Q: What does PBEsol on r2SCAN+rVV10 geometries give for a w-Al0.67Sc0.33N(0001) capacitor (Mo(110) electrodes, shorted, V = 0) (8 cation planes thick, ordered alloy with zigzag chains of the rarer cation, bcc Mo strained to fit the film, abrupt single-domain model, with W in place of the metal of the electrode's first plane at its top interface, polarized toward the top interface) (remark: not checked against measurements)?
A: The ΔΦB,n,top relative to the unmodified interface is 0.06 eV.

Q: What does PBEsol on r2SCAN+rVV10 geometries give for a shorted capacitor of polar (Pca21) Hf0.5Zr0.5O2 (001) between Mo(110) electrodes (8 cation planes thick, ordered alloy, bcc Mo strained to fit the film, abrupt single-domain model, polarization counted from cubic fluorite, with Nb in place of the metal of the electrode's first plane at its top interface, polarized away from the top interface) (remark: not checked against measurements)?
A: The ΔΦB,n,top relative to the unmodified interface is -0.48 eV.

Q: What does PBEsol on r2SCAN+rVV10 geometries give for a w-Al0.67Sc0.33N(0001) capacitor (Pt(111) electrodes, shorted, V = 0) (8 cation planes, ordered alloy with zigzag minority-cation chains, fcc Pt in-plane strained to the film, abrupt interfaces and one domain, metal atoms of the top electrode's first plane replaced by Ru, polarization pointing into the film from the top interface) (remark: not checked against measurements; an electrode reconstructed)?
A: The ΔΦB,n,top relative to the unmodified interface is -0.24 eV.